Within DFT-PBEsol, ordered Ga0.5Al0.5As0.75P0.25 (No. 42) is found to have a mean separation ⟨d⟩ between arsenic and its 4 closest neighbors of 2.451 Å. ordered Ga0.25Al0.75As (No. 6) was studied in DFT (r2SCAN), where its mean separation ⟨d⟩ between arsenic and its 4 closest neighbors equals 2.457 Å. Within DFT-PBE, AuAsO4 (No. 15) is found to have a mean separation ⟨d⟩ between arsenic and its 4 closest neighbors of 1.739 Å. Within DFT-PBEsol, ordered In0.25Ga0.75As0.25P0.25Sb0.5 (No. 8) is found to have a mean separation ⟨d⟩ between arsenic and its 4 closest neighbors of 2.527 Å and a mean separation ⟨d⟩ between phosphorus and its 4 closest neighbors of 2.468 Å. Within DFT-PBEsol, In5GaAsP2Sb3 (Pm) is found to have a mean separation ⟨d⟩ between arsenic and its 4 closest neighbors of 2.644 Å and a mean separation ⟨d⟩ between phosphorus and its 4 closest neighbors of 2.570 Å. Al6As2PSb3 (Cm) was studied in DFT-PBE, where its mean separation ⟨d⟩ between arsenic and its 4 closest neighbors equals 2.540 Å and its mean separation ⟨d⟩ between phosphorus and its 4 closest neighbors equals 2.455 Å. Within DFT (r2SCAN), ordered Ga0.8Al0.2Sb0.6As0.4 (No. 44) is found to have a mean separation ⟨d⟩ between arsenic and its 4 closest neighbors of 2.491 Å. In5GaAs2PSb3 (No. 6) was studied in DFT-PBEsol, where its mean separation ⟨d⟩ between arsenic and its 4 closest neighbors equals 2.635 Å and its mean separation ⟨d⟩ between phosphorus and its 4 closest neighbors equals 2.588 Å. ordered AlAs0.75P0.25 (No. 8) was studied in DFT-PBEsol, where its mean separation ⟨d⟩ between arsenic and its 4 closest neighbors equals 2.451 Å and its mean separation ⟨d⟩ between phosphorus and its 4 closest neighbors equals 2.395 Å. Within DFT-PBE, indium gallium aluminum arsenide (In2Ga3AlAs6) (No. 5) is found to have a mean separation ⟨d⟩ between arsenic and its 4 closest neighbors of 2.552 Å. AlGaAs2 (Cm) was studied in DFT-PBEsol, where its mean separation ⟨d⟩ between arsenic and its 4 closest neighbors equals 2.456 Å. Within DFT-PBE, ordered In0.5Ga0.5P0.25Sb0.25As0.5 (No. 5) is found to have a mean separation ⟨d⟩ between arsenic and its 4 closest neighbors of 2.600 Å and a mean separation ⟨d⟩ between antimony and its 4 closest neighbors of 2.743 Å.